ordered ZnSe₀.₇₅S₀.₂₅ (P4̄3m); r²SCAN+rVV10; magnetization M 0.00 Bohr magnetons per atom
ordered Hf₀.₇₅Zr₀.₂₅N (P6₃/mmc); SCAN; magnetization M 0.00 Bohr magnetons per atom
D019 Ni₃Sn; r²SCAN; magnetization M 0.00 Bohr magnetons per atom
Li₆Nb₂O₇ (C2/c); HSE; magnetization M 0.00 Bohr magnetons per atom
BaTi₂Ir₂ (I4/mmm); r²SCAN; magnetization M 0.00 Bohr magnetons per atom
SnIrSe (Pbca); optB86b-vdW; magnetization M 0.00 Bohr magnetons per atom
double perovskite Sr₂MgWO₆ (I4/m); r²SCAN; magnetization M 0.00 Bohr magnetons per atom
BaLa₂ZnO₅ (I4/mcm); r²SCAN+rVV10; magnetization M 0.00 Bohr magnetons per atom
Rb3In2Sb3 (Cmcm); r²SCAN; magnetization M 0.00 Bohr magnetons per atom
ZrNiGe2 (P4/nmm); GGA-PBEsol; magnetization M 0.00 Bohr magnetons per atom
NaZn₁₂ (I4/mmm); r²SCAN; magnetization M 0.00 Bohr magnetons per atom
La3Cu28NbO48 (P1); r²SCAN+U; magnetization M 0.03 Bohr magnetons per atom